Simulation summary

Crystal & Symmetry & Theory & Remark & Result \\
\hline
ZnPtCrO3 & P3m1, no. 156 & r²SCAN+U & the magnetic order is undecided & largest atomic moment 2.47 μB; magnetisation 0.05 T; size of the spin polarisation at Fermi level 0.00 %; lead of parallel spins over the best other order 0.0 meV per magnetic atom \\
Mn2IrO6 & Pnnm, no. 58 & r²SCAN+U & - & largest atomic moment 2.92 μB; magnetisation 0.67 T; size of the spin polarisation at Fermi level 39 %; lead of parallel spins over the best other order 33 meV per magnetic atom \\
NiPd3O4 & P2/m & r²SCAN+U+rVV10 & the magnetic order is undecided & largest atomic moment 1.61 μB; magnetisation 0.22 T; size of the spin polarisation at Fermi level 3 %; lead of parallel spins over the best other order 2.6 meV per magnetic atom \\
BiRu2O7 & I2_12_12_1, no. 24 & DFT (r2SCAN) & - & largest atomic moment 1.12 μB; magnetisation 0.00 T; size of the spin polarisation at Fermi level 0.00 %; lead of parallel spins over the best other order -63 meV per magnetic atom \\
SnV2O6 & P-31m, no. 162 & DFT (r2SCAN) & - & largest atomic moment 0.77 μB; magnetisation 0.25 T; size of the spin polarisation at Fermi level 100 %; lead of parallel spins over the best other order 19 meV per magnetic atom \\
Ba6Tc5O18 & R-3m, no. 166 & DFT-PBEsol & - & largest atomic moment 0.91 μB; magnetisation 0.00 T; size of the spin polarisation at Fermi level 16 % \\
TaFe3 & Cmcm, no. 63 & DFT (r2SCAN) & - & largest atomic moment 2.79 μB; magnetisation 1.27 T; size of the spin polarisation at Fermi level 4 % \\
Ac2Cu2O5 & P4_2/m, no. 84 & r²SCAN+U & - & largest atomic moment 0.60 μB; magnetisation 0.00 T; lead of parallel spins over the best other order -19 meV per magnetic atom \\
Cd6BeCoCr16S32 & R3m, no. 160 & DFT (r2SCAN) & - & largest atomic moment 2.81 μB; magnetisation 0.50 T; lead of parallel spins over the best other order -10 meV per magnetic atom \\
NiPdF4 & P2_1/c, no. 14 & r²SCAN+U & - & largest atomic moment 1.73 μB; magnetisation 0.00 T; lead of parallel spins over the best other order -45 meV per magnetic atom \\
Cr2V2O7 & P-1 & r²SCAN+U & - & largest atomic moment 2.41 μB; magnetisation 0.85 T; lead of parallel spins over the best other order 5 meV per magnetic atom \\
LaNb2O6 & Pnma & DFT (r2SCAN) & the magnetic order is undecided & largest atomic moment 0.07 μB; magnetisation 0.03 T; size of the spin polarisation at Fermi level 2 %; lead of parallel spins over the best other order 0.0 meV per magnetic atom \\